First-principles data

Q: What does r2SCAN+rVV10 give for the Pd(111)/HfGeO<sub>4</sub>(112) interface?
A: The spacing is 1.75 Å.

Q: What does r2SCAN+rVV10 give for W(110) on B-ended MgB2(0001) (aluminium diboride structure) (remark: this method failed its lab check)?
A: The work of separation is 6.20 J/m², the work of adhesion (at most twice the metal's surface energy) is 6.20 J/m² and the contact angle is 54 degrees.

Q: What does r2SCAN+rVV10 give for bcc Mo(110) covered by c-BN(110) (remark: an idealized interface; this method failed its lab check)?
A: The inverse interface capacitance with frozen ions is -1.5 m²/F and the added equivalent oxide thickness with frozen ions is -0.5 Å.

Q: What does r2SCAN with HSE06 band edges give for the GaN(10-10)/ScNiGa<sub>2</sub> interface (remark: this method failed its lab check)?
A: The electron barrier is 1.06 eV and the hole barrier is 2.09 eV.

Task: estimate the r2SCAN+rVV10 result for the Nb(110)/corundum-structured Al<sub>2</sub>O<sub>3</sub>(01−12) interface (remark: this method failed a lab check: a work of adhesion's change between two substrates).
Answer: work of separation 1.92 J/m², work of adhesion (at most twice the metal's surface energy) 1.92 J/m² and contact angle 103 degrees

Task: estimate the r2SCAN+rVV10 with HSE06 band edges result for the cubic ZrO<sub>2</sub>(111)/orthorhombic K<sub>2</sub>S<sub>3</sub>(110) interface.
Answer: valence offset (film less substrate) -2.50 eV and conduction offset (film less substrate) 0.13 eV

Q: What does r2SCAN+rVV10 give for rhombohedral ScBO<sub>3</sub>(10-14) covered by orthorhombic BaSi<sub>2</sub>O<sub>5</sub>(100)?
A: The work of separation is 0.97 J/m², the shortest distance across is 2.23 Å and the interface dipole is -3.69 eV.

Q: What does r2SCAN+rVV10 with HSE06 band edges give for I4/mmm Ba2ZrO4(110) on C2/c Nb2O5(100)?
A: The valence offset (film less substrate) is 0.51 eV and the conduction offset (film less substrate) is 1.02 eV.

Task: estimate the r2SCAN meta-GGA result for LaNi3 on α-Ga2O3(0001).
Answer: interface energy -2.72 J/m²

Task: estimate the HSE06 hybrid DFT result for Mg impurity at the In site of the TiN(001)/InP(001) heterointerface (1.43×10¹⁴ per cm²) (remark: a nearly equal site gives another shift; the Fermi level reaches a band edge; a lone dopant may differ; an idealized interface; the same calculation in r2SCAN failed its lab check on Si and Ge).
Answer: electron barrier 0.77 eV and hole barrier 0.58 eV

Task: estimate the r2SCAN+rVV10 with HSE06 band edges result for monolayer arsenene on Au(111) (remark: this method failed a lab check: a barrier's change between two contacts, against spectra).
Answer: electron barrier 0.744 eV and hole barrier 1.36 eV

Q: What does r2SCAN+rVV10 give for Cmce Ba2PdF6(100) on Amm2 BaTiO3(100)?
A: The work of separation is 1.56 J/m², the shortest distance across is 1.94 Å and the interface dipole is -0.47 eV.

Task: estimate the r2SCAN+rVV10 result for P-3m1 Ag2BaS2(0001) on P-3m1 HfS2(0001).
Answer: work of separation 0.52 J/m², shortest distance across 2.74 Å and interface dipole -0.34 eV

Q: What does r2SCAN+rVV10 give for rock-salt NdTe(100) covered by hexagonal Ru<sub>7</sub>B<sub>3</sub>(11-20)?
A: The work of separation is 2.63 J/m², the shortest distance across is 2.70 Å and the contact potential is 1.84 eV.

Task: estimate the r2SCAN+rVV10 result for tetragonal SnO<sub>2</sub>(100) covered by trigonal Sc<sub>2</sub>C(01-11) (remark: this method failed a lab check: work of separation).
Answer: work of separation 4.43 J/m²

Task: estimate the r2SCAN+rVV10 result for Cmcm CrB(010) on C2/c Ta2O5(100) (remark: this method failed a lab check: work of separation).
Answer: work of separation 2.92 J/m²